DFT results

LaGaSe2 (space group Cm)
functional: PET-OMat-S (machine-learned potential)
formation energy: -1.4 eV per atom

Ti2TaAl3 (space group Cmmm)
functional: LDA
remark: doubtful: it includes the strain energy of another functional's geometry
formation energy: -0.4 eV per atom

Ni2TeSe6 (space group P-31m)
functional: TM
remark: doubtful: it relaxed to a cell whose proportions differ from the given one's by over 8%
formation energy: -0.1 eV per atom

TaNbTe (space group P4mm)
functional: r2SCAN+D3(BJ)
formation energy: -0.3 eV per atom

Zr2GePTe2 (space group P-4m2)
functional: rev-vdW-DF2
formation energy: -0.9 eV per atom

Lu2AsTe (space group P63/mmc)
functional: HSE06
formation energy: -1.6 eV per atom

CaNi2AlGa (space group I-4m2)
functional: PBEsol
formation energy: -0.4 eV per atom

Hf6WSi (space group Pm-3)
functional: PBEsol
formation energy: 0.0 eV per atom

Ba4Bi2O (space group I4mm)
functional: HSE06
formation energy: -1.6 eV per atom

Ag2CuIn3 (space group P3m1)
functional: PBEsol
formation energy: 0.1 eV per atom

Hf4Ru5In (space group P4/mmm)
functional: r2SCAN
formation energy: -0.7 eV per atom

CoGe (space group P6_3/mmc), initial space group P63/mmc
functional: MS-PBEl
remark: doubtful: it includes the strain energy of another functional's geometry
formation energy: -0.2 eV per atom

CsLiTlBi (space group R3m)
functional: r2SCAN
formation energy: -0.5 eV per atom

MoGe3S4Se4 (space group P3m1)
functional: SCAN+rVV10
remark: doubtful: it includes the strain energy of another functional's geometry
formation energy: -0.3 eV per atom

RuPd3Co2Si3 (space group Amm2)
functional: rVV10
remark: doubtful: it includes the strain energy of another functional's geometry
formation energy: -0.4 eV per atom

AgCd2GaSe4 (space group Pm)
functional: MS-PBEl
formation energy: -0.4 eV per atom

FeCuSbAsSe6 (space group R3)
functional: PBEsol
formation energy: -0.1 eV per atom

TaRh (space group P2_1/m)
functional: HSE06
formation energy: -0.6 eV per atom

Ti6MoWFe4 (space group I4/mmm)
functional: SCAN
remark: doubtful: it includes the strain energy of another functional's geometry
formation energy: -0.2 eV per atom

Nb4Ag (space group I4/m)
functional: r2SCAN
formation energy: 0.2 eV per atom

CaYSe2 (space group Fd-3m)
functional: PET-OMat-S (machine-learned potential)
formation energy: -1.9 eV per atom

BaCdAg2Te2F2 (space group P4mm)
functional: PBEsol
formation energy: -1.3 eV per atom

Ca2AlO4 (space group I4/mmm)
functional: r2SCAN+D4
remark: doubtful: it includes the strain energy of another functional's geometry
formation energy: -3.0 eV per atom

C6H8B2O4 (space group P-1)
functional: LDA
remark: doubtful: it includes the strain energy of another functional's geometry
formation energy: -0.8 eV per atom

Pd3Pt3Ge8 (space group Pm), 75% unlike-species pairs, Pm ordering
functional: PBEsol
formation energy: -0.4 eV per atom

ScO2 (space group C2/m)
functional: HSE06
formation energy: -3.0 eV per atom

HfZr2Ag (space group P4/mmm)
functional: PET-MAD-S 1.6 (machine-learned potential)
formation energy: 0.0 eV per atom

MgSn2ZnTe4 (space group Pmm2)
functional: SCAN
remark: doubtful: it includes the strain energy of another functional's geometry
formation energy: -0.3 eV per atom

PbHgTe2 (space group P4/mmm)
functional: BEEF-vdW
formation energy: 0.0 eV per atom

Cs5LiSbAs (space group R3m)
functional: LAK
remark: doubtful: it includes the strain energy of another functional's geometry
formation energy: -0.5 eV per atom

CaCoSb2 (space group P4/nmm)
functional: MACE-MPA-0 (machine-learned potential)
formation energy: -0.4 eV per atom

C24H15NF6O8S8 (space group P-1)
functional: r2SCAN+D3(BJ)
remark: doubtful: the cell isn't fully relaxed
formation energy: -0.3 eV per atom